{"formula": "the reaction Sc(N(CH3)2)3(g) + 1/2 Si2H6(g) → ScSi(s) + 3 CH3NCH2(g) + 3 H2(g)", "xc": "ωB97M-V with measured sublimation enthalpies and rev-vdW-DF2's formation energy of the solid", "remark": "this method missed its lab check", "reaction enthalpy at 298 K [eV]": 1.98}